Crystal  Space group  System  Functional  Remark  Result
bare Ir(111)  -  C atom (in C4H12N2Si; bonded to 3 H and N; one of 4 alike) of reacted SiH2(NMe2)2 (split into C4H12N2Si (on Ir) and 2 × H (on Ir)), coverage 0.98 per nm²  r2SCAN ΔSCF on r2SCAN+rVV10 geometries  not checked against measurements; other products may be lower  initial-state part of the C 1s shift (relative to C bonded to 3 H and N in gaseous SiH2(NMe2)2, after adding the adsorbate-free surface's work function) 1.62 eV
clean (100) surface of germanium with p(2×2) ordering of buckled dimers  -  C atom (bonded to H and 2 C; C-C 1.36 to 1.48 Å) of intact adsorbed Pt(MeCp)Me3, coverage 0.78 per nm²  r2SCAN ΔSCF on r2SCAN+rVV10 geometries  not checked against measurements; partly dissociated, with a bond stretched by over 18%; at best metastable, as a reacted form is lower  initial-state part of the C 1s shift (relative to C bonded to H, 2 C and Pt in gaseous Pt(MeCp)Me3, 1.43, 1.43 and 2.33 Å from its heavy neighbours) 0.63 eV
OH-terminated m-HfO₂(1̄11) (terminal OH: 2.3 nm⁻², bridging OH: 2.3 nm⁻²)  -  C atom (bonded to O and Cr, and to O of the surface) of intact adsorbed Cr(CO)6, coverage 0.76 per nm²  r2SCAN ΔSCF on r2SCAN+rVV10 geometries  not checked against measurements; a bond of the surface opens  initial-state part of the C 1s shift (relative to C bonded to O and Cr in gaseous Cr(CO)6) 0.23 eV
β-Si₃N₄(0001) (6.0 NH₂/nm², 6.0 NH/nm²)  -  C atom (in C5CrO5; bonded to O and Cr; one of 5 alike) of the adsorbed product of the step Cr(CO)6 → Cr(CO)5* + CO, coverage 0.67 per nm²  r2SCAN ΔSCF on r2SCAN+rVV10 geometries  not checked against measurements; the product may have lower forms  initial-state part of the C 1s shift (relative to C bonded to O and Cr in gaseous Cr(CO)6) -1.65 eV
monoclinic zirconium dioxide  P2₁/c, no. 14  Mg_Zr-C_O pair, charge -2, on the O site with 3 Zr at 2.05 to 2.16 Å, atom: C with 1 O at 1.54 Å and 3 Zr at 2.17 to 2.34 Å, part of the defect  r2SCAN ΔSCF  such values missed their lab check  initial-state part of the C 1s shift (relative to interstitial C at charge +4) -8.49 eV
Si(100)(2×1) with 0.5 ML OH and 0.5 ML H paired on each dimer, with OH confined to one side of the row  -  C atom (in a molecule with no bond to the surface; bonded to 3 F and C) of intact adsorbed CF3COOH, coverage 0.85 per nm²  r2SCAN ΔSCF on r2SCAN+rVV10 geometries  not checked against measurements; the surface is metastable, as it has a lower form; at best metastable, as a reacted form is lower  initial-state part of the C 1s shift (relative to C bonded to 3 F and C in gaseous CF3COOH) -0.29 eV